InGaAs2(11-20) surface [P3m1], slab thickness = 8.4 Å by PBE+D3(BJ) => electron affinity 3.9 eV
Fe3Co2Pt [P4/mmm], (110) surface, 7.8 Å film by GGA-PBE => average DOS within approximately ±0.2 eV of the Fermi level 0.888 states/eV per atom, spin polarization around the Fermi energy -57.52 %, largest atomic spin magnetic moment 2.988 Bohr magnetons
As2S3, neutral S vacancy (V_{S}) (site 1 of 2) in a sheet, simulation box of 30 atoms by HSE => theoretical widest gap in the density of states around EF 1.662 eV, theoretical E_LUMO − E_HOMO 1.662 eV
Al4GeO8 [C2/m], Zn-for-Al substitution (Zn_{Al}) (4-fold site), Zn doping level: 25% by GGA-PBE => total spin moment per cell 0.998 Bohr magnetons, largest atomic spin magnetic moment 0.335 Bohr magnetons
NiN2O6 [Pa-3], neutral Ni vacancy, 36-atom cell by LAK => total spin moment per cell 4 Bohr magnetons, largest atomic spin magnetic moment 1.474 Bohr magnetons
W3MoGeSi7 [Pmm2], neutral Ge-on-Si antisite (Ge_{Si}) (site 1 of 5), 24 atoms per supercell, pure elements as reference by r²SCAN => formation enthalpy 0.7 eV
Ge2Sn(11-20) surface [P-3m1], hydrogen-terminated film, 8.4 Å thick by GGA-PBEsol => surface formation energy with respect to the bulk and H2 molecules 0.373 J m⁻²
BaAg2SnSe4(001) surface [I222], slab thickness = 12.9 Å by GGA-PBEsol => electron affinity 4.4 eV
Sb2SSeI2 [Pmn21], neutral S-on-Sb antisite (3-fold site), 24-atom cell, from the pure elements by PBE+D3(BJ) => formation enthalpy 1.9 eV
LiFeP [P4/nmm], Cu-for-Fe substitution (Cu_{Fe}), sublattice concentration 1/8 by SCAN => average DOS within approximately ±0.4 eV of the Fermi level 0.362 states/eV per atom
BaPtSi3(100) surface [I4mm], slab thickness = 4.4 Å by r²SCAN => workfunction 3.4 eV
MgCuPI [Pmm2] by PET-MAD-S 1.6 (machine-learned potential) => B0 39 GPa
TaNbP2(010) surface [Imm2], slab thickness = 6.7 Å by GGA-PBE => surface energy 2.6 J m⁻²
zinc-blende BeSe [F-43m], neutral Li in an interstitial position (Li_{i}), simulation box of 32 atoms by mBJ (remark: doubtful: the moment doesn't fit the electron count, so bands are partly filled on this k-mesh) => total spin moment per cell 0.773 Bohr magnetons, largest atomic spin magnetic moment 0.011 Bohr magnetons
InGaS3 [C2/m], (001) surface, 14.0 Å film by LDA => workfunction 5.7 eV
Sn2Sb2SeTe4 [Cm], (010) surface, 9.1 Å film by GGA-PBEsol => workfunction 4.5 eV
MoSSe [P-3m1] by PBE+D3(BJ) => volume per atom 18 Å^3/atom
wurtzite ZnS(10-10) surface, slab thickness = 10.0 Å by HSE06@PBE => theoretical minimum direct band gap 3.352 eV; vs observed: bulk ZnS (2H, P63mc): band gap 3.91 eV (2 K, gap at Gamma)
NbMoCN [P3m1] by GGA-PBEsol => average DOS within approximately ±0.4 eV of the Fermi level 0.365 states/eV per atom
Hg3SeTe2(11-20) surface [P3m1], slab thickness = 9.0 Å by PW91 => electron affinity 4.4 eV
In2GaAs3 [P3m1], Si-for-In substitution (Si_{In}) (site 1 of 2), sublattice concentration 1/8 by GGA-PBE => unit cell dimension a 4.261 Å, c-axis length 10.38 Å, average of the 4 shortest interatomic distances from the doping site 2.447 Å, change in average atomic volume -1.545 %
LiCu2Cd(10-10) surface [P63/mmc], slab thickness = 11.0 Å by GGA-PBE => workfunction 4.1 eV
MgZnO2 [P3m1] by MACE-MPA-0 (machine-learned potential) => volume per atom 12 Å^3/atom
BiSbSeTe2 [R3m], nanosheet, 1-layer by HSE => theoretical minimum direct band gap 1.329 eV